[r2SCAN] tetragonal AuNb8 (I4/mmm, tetragonal), (101) surface, 9.5-Å-thick slab: mean distance to the nearest neighbour = 2.721 Å, distance between the film's outermost nuclei = 8.047 Å, shortest distance between two atoms = 2.620 Å
[PBEsol] tetragonal Co5Ga4Mn (P4/mmm, tetragonal), (110) surface, 4.0-Å-thick slab: mean distance to the nearest neighbour = 2.438 Å, distance between the film's outermost nuclei = 2.665 Å, shortest distance between two atoms = 2.366 Å
[PBEsol] orthorhombic Au2Cu (Pnma, orthorhombic), (010) surface, 8.0-Å-thick slab: mean distance to the nearest neighbour = 2.605 Å, distance between the film's outermost nuclei = 6.223 Å, shortest distance between two atoms = 2.598 Å
[r2SCAN+D3(BJ)] V2Sn2S5Se3 (Cm), sheet, 1 layer: mean distance to the nearest neighbour = 2.454 Å, height between the outermost atoms = 2.970 Å, lattice constant a = 3.506 Å, lattice constant b = 12.71 Å